| formula | system | functional | remark | valence band maximum of the slab's upper half relative to vacuum [eV] | E_CBM − E_vac for the slab's top half [eV] |
|---|---|---|---|---|---|
| initially bare β-Si3N4(10-10), after adsorbing 6.0 Cl per nm² | 1.32 nm² cell | r²SCAN+rVV10 | a rebuilt layer, which a real surface needn't reach | -6.37 | -3.23 |
| fluorinated bixbyite In2O3(111), with 3.4 bridging F per nm² | 1.78 nm² cell | HSE06//r²SCAN+rVV10 | - | -7.94 | -5.20 |